Simulation summary

A Cl atom (bonded to Ta) of intact adsorbed TaCl5 on clean AlN(10-10) slab (adsorption density 1.08 nm⁻²) was studied in r²SCAN+rVV10 (remark: partly dissociated, with a bond stretched by over 18%; at best metastable, as a reacted form is lower), where its bond distance R(Cl–Ta) equals 2.34 Å and its height along the surface normal, measured from the adsorbate-free slab's topmost heavy atom equals 3.9 Å.